r2SCAN+rVV10 run on Ga4BiAs3 (P-43m) finished: magnetic moment per atom = 0.00 μB per atom
r2SCAN+rVV10 run on LaSeS (P2_1/c) finished: magnetic moment per atom = 0.00 μB per atom
DFT (r2SCAN) run on Mn2ZnN (P21/m) finished: magnetic moment per atom = 0.00 μB per atom
r2SCAN+rVV10 run on Sr5Sb3 (strontium antimonide) (P6_3/mcm) finished: magnetic moment per atom = 0.12 μB per atom
hybrid DFT (HSE06) run on Ag2ZnSiSe4 (I-4) finished: magnetic moment per atom = 0.00 μB per atom
hybrid DFT (HSE06) run on Ca23BiGe4O32 (Amm2) (remark: the magnetic order is undecided) finished: magnetic moment per atom = 0.02 μB per atom
DFT (r2SCAN) run on Ni5IrIn3Sn3 (Pmm2) finished: magnetic moment per atom = 0.00 μB per atom
DFT (r2SCAN) run on NaHf2N3 (sodium hafnium nitride) (P-3m1) finished: magnetic moment per atom = 0.00 μB per atom
DFT (r2SCAN) run on Ca2Zr7O16 (R-3) finished: magnetic moment per atom = 0.00 μB per atom
r2SCAN+U run on La2FeGaO6 (lanthanum iron gallium oxide) (P2_1/c) finished: magnetic moment per atom = 0.00 μB per atom
hybrid DFT (HSE06) run on Cs4SrH6 (cesium strontium hydride) (R-3c) finished: magnetic moment per atom = 0.00 μB per atom
r2SCAN+rVV10 run on Ag2C6H3O4SBr·H2O (P21/c) finished: magnetic moment per atom = 0.00 μB per atom
DFT (r2SCAN) run on V8GaC4 (vanadium gallium carbide) (C2/m) finished: magnetic moment per atom = 0.00 μB per atom
DFT (r2SCAN) run on intermetallic Gd2RuGa4Sn2 (I4/mmm) finished: magnetic moment per atom = 0.00 μB per atom
DFT (LDA) run on intermetallic MgAg (Pm-3m) finished: magnetic moment per atom = 0.00 μB per atom
DFT (PBEsol) run on FeB-type YPt finished: magnetic moment per atom = 0.00 μB per atom
DFT (r2SCAN) run on intermetallic Y2MnIr3 (P6_3/mmc) finished: magnetic moment per atom = 0.00 μB per atom
hybrid DFT (HSE06) run on Mg2InTaO6 (magnesium indium tantalum oxide) (R3) finished: magnetic moment per atom = 0.00 μB per atom
DFT (r2SCAN) run on Al2C (aluminum carbide) (P6_3/mmc) finished: magnetic moment per atom = 0.00 μB per atom
DFT (r2SCAN) run on intermetallic PrPd2Cu2Ag (Imm2) (remark: 4f moments left out) finished: magnetic moment per atom = 0.00 μB per atom
DFT (r2SCAN) run on intermetallic LuAuAl (Pnma) finished: magnetic moment per atom = 0.00 μB per atom
r2SCAN+rVV10 run on RbLi3Se2 (C2/m) finished: magnetic moment per atom = 0.00 μB per atom
DFT (r2SCAN) run on Y5S7 (C2/m) finished: magnetic moment per atom = 0.00 μB per atom
DFT (r2SCAN) run on CuPt5S8 (copper platinum sulfide) (F-43m) finished: magnetic moment per atom = 0.00 μB per atom
DFT (r2SCAN) run on Ba2Sn (Pnma) finished: magnetic moment per atom = 0.00 μB per atom
r2SCAN+rVV10 run on ordered Ga0.5Al0.5N (P3m1) finished: magnetic moment per atom = 0.00 μB per atom
DFT (r2SCAN) run on intermetallic SrMg5Cu2 (Immm) finished: magnetic moment per atom = 0.00 μB per atom
r2SCANh run on Zr7GeO8Se8 (R3) finished: magnetic moment per atom = 0.00 μB per atom
r2SCAN+rVV10 run on CaSb4Te7 (P-3m1) finished: magnetic moment per atom = 0.00 μB per atom
DFT (r2SCAN) run on Ca3Ir2Ge2 (Pbcm) finished: magnetic moment per atom = 0.00 μB per atom
r2SCAN+D4 run on β-zirconium nitride bromide finished: magnetic moment per atom = 0.00 μB per atom
DFT (r2SCAN) run on Y2Sc2Ga2O (yttrium scandium gallium oxide) (I4/mmm) finished: magnetic moment per atom = 0.00 μB per atom